DFT results

CaMg5Cu2 in Immm
functional: PET-OMat-S (machine-learned potential)
volume: 21.7 Å³ per atom

rhombohedral V<sub>7</sub>Fe<sub>6</sub> in R-3m, no. 166
functional: PET-OMat-S (machine-learned potential)
lowest optical phonon at the zone centre (negative if imaginary): 103.1 cm⁻¹

monoclinic Si<sub>2</sub>CN<sub>4</sub> in Pc, no. 7, Si-site Se (Se<sub>Si</sub>), 1 in 8
functional: DFT-HSE06
remark: doubtful: the cell isn't fully relaxed
theoretical widest gap near the Fermi level: 3.918 eV
theoretical gap between filled and empty levels: 3.918 eV

orthorhombic Rb<sub>7</sub>Au<sub>5</sub>O<sub>2</sub> in Immm, no. 71, neutral Au vacancy (V<sub>Au</sub>) (10-fold site), 28-atom cell, from the pure elements
functional: DFT (LDA)
remark: doubtful: it includes the strain energy of another functional's geometry
formation energy: 0.56 eV

orthorhombic plutonium(III) bromide (PuBr<sub>3</sub>) in Cmcm, no. 63, nanosheet, 1 layer
functional: optPBE-vdW
remark: doubtful
density of states within about 0.2 eV of the Fermi level: 1.662 states/eV per atom
spin polarisation near the Fermi level: 100 %

monoclinic Ba<sub>4</sub>Bi<sub>2</sub>O in P2<sub>1</sub>/m, no. 11, neutral O vacancy (V<sub>O</sub>), 28-atom cell, from the pure elements
functional: MACE-MPA-0 (machine-learned potential)
formation energy: 5.42 eV

orthorhombic magnesium germanium nitride in Pna2<sub>1</sub>, no. 33, Ge-site Sn (Sn<sub>Ge</sub>), 1 in 8
functional: SCAN+rVV10
remark: doubtful: it includes the strain energy of another functional's geometry
substitution energy: 1.28 eV

kaliochalcite (KH<sub>3</sub>Cu<sub>2</sub>S<sub>2</sub>O<sub>10</sub>), Cu-site Au (Au<sub>Cu</sub>), 1 in 4
functional: r²SCAN+D3(BJ)
substitution energy: 2.54 eV

trigonal Ca<sub>2</sub>Pd in P31m, no. 157, Pd-site Ag (Ag<sub>Pd</sub>) (site 2 of 2), 1 in 9
functional: DFT-PBEsol
density of states within about 0.4 eV of the Fermi level: 0.501 states/eV per atom

CsCl-type rhodium aluminide, Rh-site Pt (Pt<sub>Rh</sub>), 1 in 16
functional: DFT-r2SCAN
lattice constant a: 2.983 Å
mean distance from the doped site to its 8 nearest neighbours: 2.615 Å
change in volume per atom: 0.535 %

Ag5Sn in Cmmm
functional: MACE-MPA-0 (machine-learned potential)
volume: 19.0 Å³ per atom

tetragonal Ta<sub>2</sub>Nb<sub>2</sub>CrN<sub>5</sub> in I4mm, no. 107, (110) surface, 8.6 Å film
functional: MACE-MPA-0 (machine-learned potential)
remark: not the ground state
surface energy: 1.28 J/m²